LDA predicts that Sc₂Cu₆Ge in C2/m, No. 12 has a calculated band gap of 0.00 eV.

MACE-MPA-0 (machine-learned potential) gives NbCo2Ge in Fm-3m a formation energy of -0.21 eV per atom.

PBEsol gives sinoite (Si₂N₂O) a hole mass (harmonic mean over directions) of 2.333 m_e.

HSE06 predicts that VPdPt in Fddd, No. 70 has a density of states within about 0.4 eV of the Fermi level of 0.569 states/eV per atom.

HSEsol gives C5H12N2S in P21/c (at 1 GPa) a calculated band gap of 5.05 eV.

r2SCAN predicts that TaNb₂VN₄ in Pmm2, No. 25 (at 3 GPa) (remark: without LO-TO splitting) has a highest zone-center phonon frequency of 670 cm⁻¹.

HISS gives GdCoPbSi2 in Ama2 (remark: doubtful: it includes the strain energy of another functional's geometry) an energy relative to the I4mm order of -33.22 meV/atom.

PET-OMat-S (machine-learned potential) gives SnGe3Si10 in R3m (-1% biaxial strain in the (0001) plane) an energy relative to the unstrained cell of 2.351 meV/atom and a mean in-plane stress, positive in tension of -1.758 GPa.